DFT results

[r2SCAN] Li4As2O7 [P-1], temp. 600 K: κL along a in a single 100 nm grain = 2.6 W/m·K, phonon thermal conductivity in the b direction inside one 100 nm grain = 2.6 W/m·K, κL along c in a single 100 nm grain = 2.5 W/m·K
[r2SCAN] SrMgAsF [P4/nmm], temp. 600 K: κL along a in a single 100 nm grain = 2.7 W/m·K, phonon thermal conductivity in the b direction inside one 100 nm grain = 2.7 W/m·K, κL along c in a single 100 nm grain = 0.88 W/m·K
[r2SCAN] Ca2GaNbO6 [P21/c], at 300 K: κL along a in a single 100 nm grain = 4.4 W/m·K, phonon thermal conductivity in the b direction inside one 100 nm grain = 4.1 W/m·K, κL along c in a single 100 nm grain = 4.4 W/m·K
[r2SCAN+U] Ni2FeRhO6 [R3], at 300 K: κL along a in a single 100 nm grain = 8.0 W/m·K, phonon thermal conductivity in the b direction inside one 100 nm grain = 8.0 W/m·K, κL along c in a single 100 nm grain = 7.8 W/m·K